DFT results

formula; symmetry; case; method; theoretical Eg [eV]
tetragonal Mg2ZnN2 (magnesium zinc nitride); No. 139; (100) surface plane, 6.3 Å film; LDA; 0.00
tetragonal LaSc3Co4Ge2Si2; No. 107; -; r²SCAN; 0.00
orthorhombic Ca2GeTe3; No. 71; -; HSE06; 1.61
tetragonal Pb3SnSe4 (lead tin selenide); No. 123; (110) surface plane, 9.1 Å film; r²SCAN; 0.70